Simulation summary

## Ag₅CuAu₂ (I4/mmm, no. 139)
DFT-PBEsol results
average volume per atom: 16.1 A^3/atom